scandium trialuminide (Al3Sc) (space group Pm-3m, no. 221), nickel on an aluminum site at a coherent twin boundary (CTB) on (111), reflection twin, referenced to its site in the bulk | RPBE on rescaled r2SCAN geometries (VASP) (remark: not checked against measurements) | E_seg (0.0 Å from the fault midplane, coordinated by 8 Al + 4 Sc): -0.141 eV | E_seg (2.3 Å from the fault midplane, coordinated by 8 Al + 4 Sc): 0.048 eV
indium phosphide (InP) (space group F-43m, no. 216), lithium interstitial at a coherent twin boundary (CTB) lying on (111), rotation twin, charge state +1, relative to its most stable bulk site on the lower-energy side of the polar boundary | r2SCAN (VASP) (remark: not checked against measurements; uncertain by about 0.005 eV from the potential step across the fault) | defect site energy at a distance of 0.4 Å from the central plane of the fault in the cation-face direction (coordination: 3 P): 0.196 eV | defect site energy at a distance of 3.0 Å from the central plane of the fault in the anion-face direction (coordination: 4 P): 0.006 eV | defect site energy at a distance of 3.0 Å from the central plane of the fault in the cation-face direction (coordination: 4 In, 6 P): 0.507 eV | site energy at 3.8 Å from the fault center toward the anion face, next to 4 In and 6 P: 0.523 eV | defect site energy at a distance of 3.9 Å from the central plane of the fault in the cation-face direction (coordination: 4 P): -0.004 eV | defect site energy at a distance of 6.4 Å from the central plane of the fault in the cation-face direction (coordination: 4 In, 6 P): 0.516 eV
cadmium selenide (CdSe) (space group P6_3mc, no. 186), tellurium on a selenium site at an I2-type (0001) stacking fault, 0 charge state, referenced to the corresponding site in the bulk | HSE06 on r2SCAN geometries (VASP) (remark: not checked against measurements) | segregation energy E_seg (negative if favorable) in locally cubic stacking, 0.4 Å from the fault center on the anion-face side: -0.011 eV | E_seg (cubic stacking, 3.1 Å from the fault midplane toward the cation face): -0.007 eV
silver (Ag) (space group Fm-3m, no. 225), gold on a silver site at a coherent twin boundary (CTB) on (111), relative to the bulk site | r2SCAN (VASP) (remark: not checked against measurements) | E_site at d = 0.0 Å from the fault center (hexagonal layer): 0.003 eV | site energy at 2.4 Å from the fault center (cubic stacking): 0.001 eV | site energy at 4.8 Å from the fault center (cubic stacking): 0.000 eV
carbon (C) (space group Fd-3m, no. 227), B substituting for C at an intrinsic stacking fault (ISF) on (111), charge 0, carrier retained (heavily doped case), bulk site taken as zero | PBEsol on rescaled r2SCAN geometries (VASP) (remark: not checked against measurements) | E_site at d = 0.3 Å from the fault center (hexagonal layer): -0.197 eV | E_site at d = 1.8 Å from the fault center (hexagonal layer): -0.140 eV
Mo (space group Im-3m), solute Bi on the (110) surface, unreconstructed, with the step along [1-11], on the vicinal (5 4 -1) surface with terraces 11.5 Å wide, one Bi per 8.1 Å of step, relative to Bi in place of a top-layer Mo atom in the terrace's middle | r2SCAN+rVV10 on rescaled PBEsol geometries (remark: not checked against measurements; the guest largely left this site as it relaxed) | site energy for substitution of a top-layer Mo atom at the foot of the step: 1.45 eV
aluminum (Al) (space group Fm-3m, no. 225), sulfur on an aluminum site at a coherent twin boundary (CTB) on (111), relative to the bulk site | r2SCAN (VASP) (remark: not checked against measurements; a lower structure may be missing) | E_site at d = 0.0 Å from the fault center (hexagonal layer): -0.236 eV | site energy at 2.3 Å from the fault center (cubic stacking): -0.064 eV | site energy at 4.6 Å from the fault center (cubic stacking): -0.039 eV | site energy at 6.9 Å from the fault center (cubic stacking): -0.019 eV
gallium phosphide (GaP) (space group F-43m, no. 216), sodium interstitial at a coherent twin boundary (CTB) lying on (111), rotation twin, charge state +1, relative to its most stable bulk site on the lower-energy side of the polar boundary | r2SCAN (VASP) (remark: not checked against measurements; uncertain by about 0.005 eV from the potential step across the fault) | site energy at 0.1 Å from the fault center toward the anion face, next to 3 P and 3 Ga: -0.537 eV | defect site energy at a distance of 2.8 Å from the central plane of the fault in the cation-face direction (coordination: 4 Ga, 6 P): -0.012 eV | defect site energy at a distance of 2.8 Å from the central plane of the fault in the anion-face direction (coordination: 4 P): 0.138 eV | site energy at 3.5 Å from the fault center toward the anion face, next to 4 Ga and 6 P: -0.012 eV | defect site energy at a distance of 3.6 Å from the central plane of the fault in the cation-face direction (coordination: 4 P): 0.147 eV | defect site energy at a distance of 9.1 Å from the central plane of the fault in the cation-face direction (coordination: 4 Ga, 6 P): 0.004 eV
iridium (Ir) (space group Fm-3m, no. 225), silicon impurity atom on the (111) facet, unreconstructed vicinal (332) surface, close-packed B-type steps (triangular microfacet), terrace width 12.5 Å, one Si per 8.1 Å of step length, relative to Si substituting for a surface Ir atom at the terrace center | RPBE on rescaled PBEsol geometries (remark: not checked against measurements) | site energy E_site of an impurity substituting for a host Ir atom in the step-edge row: -0.75 eV | site energy E_site as an adatom attached to the step edge (bulk reference for the extra host Ir atom): -0.65 eV | relative energy of the adatom-on-terrace configuration (additional Ir atom taken at the bulk energy per atom): -0.15 eV